According to DFT-r2SCAN, Nb4V2Si5 (Ibam, orthorhombic) has a spread of the SC gap Δ(k) over the FS (r2SCAN, incl. any SOC correction) of 44 %, a clean-limit London penetration depth (r2SCAN, with any spin-orbit correction) of 91 nm, a clean-limit coherence length (r2SCAN, with any SOC correction) of 69 nm, a λep⟨(ħω)²⟩ in r²SCAN, including any correction for spin–orbit coupling of 417 meV² and a r2SCAN logarithmically averaged phonon energy ħω_log, with the spin-orbit coupling correction if any of 23.4 meV.
At the DFT-r2SCAN level, Y2ZrN3 (P-3m1, trigonal) shows a spread of the SC gap Δ(k) over the FS (r2SCAN, incl. any SOC correction) of 45 %, a clean-limit London penetration depth (r2SCAN, with any spin-orbit correction) of 50 nm, a clean-limit coherence length (r2SCAN, with any SOC correction) of 824 nm, a λep⟨(ħω)²⟩ in r²SCAN, including any correction for spin–orbit coupling of 772 meV², a r2SCAN logarithmically averaged phonon energy ħω_log, with the spin-orbit coupling correction if any of 36.2 meV and a depairing current density Jd of the defect-free crystal of 4.8 MA/cm².
According to DFT-r2SCAN, La3YO (Pm-3m, cubic) has a spread of the SC gap Δ(k) over the FS (r2SCAN, incl. any SOC correction) of 50 %, a clean-limit London penetration depth (r2SCAN, with any spin-orbit correction) of 61 nm, a clean-limit coherence length (r2SCAN, with any SOC correction) of 390 nm, a λep⟨(ħω)²⟩ in r²SCAN, including any correction for spin–orbit coupling of 82 meV² and a logarithmic average phonon frequency ω_log of 9.9 meV.
At the DFT-r2SCAN level, Sc2ZrCo (Pnma, orthorhombic) shows a spread of the SC gap Δ(k) over the FS (r2SCAN, incl. any SOC correction) of 67 %, a clean-limit London penetration depth (r2SCAN, with any spin-orbit correction) of 133 nm, a clean-limit coherence length (r2SCAN, with any SOC correction) of 29 nm, a λep⟨(ħω)²⟩ in r²SCAN, including any correction for spin–orbit coupling of 155 meV² and a r2SCAN logarithmically averaged phonon energy ħω_log, with the spin-orbit coupling correction if any of 10.8 meV.